At the PBE level, Cs₃IBr₂ in No. 187 shows a compression modulus of 9 GPa.
According to PBE, ordered Mg₀.₂Zn₀.₈O in No. 8 ((100) plane strained biaxially by -3.6%, remaining dimensions unchanged) has a harmonic average of the effective mass of holes over crystal directions of 0.590 m_e, an energy relative to the unstrained structure of 31.77 meV/atom and an average in-plane normal stress (+ tensile, − compressive) of -11.95 GPa.